* ZrPtGe [F-43m], carriers: holes: PBEsol, with HSE06's band energies hole mobility μh along the most favorable axis, calculated with full matrix elements 190 cm2/V·s, hole mobility weighted by the density-of-states effective mass to the power 3/2 230 cm2/V·s, hole transport relaxation time τh 75 fs, magnitude of the Seebeck coefficient at a hole concentration of 10¹⁸ cm⁻³ in that model 470 μV K⁻¹, acoustic-phonon contribution to the hole resistivity, to the nearest 5% 20 %, HSE06 valence-band density-of-states mass 1.15 mₑ
* InPS [Pnma]: r²SCAN+rVV10 mean atomic volume 23.0 Å^3/atom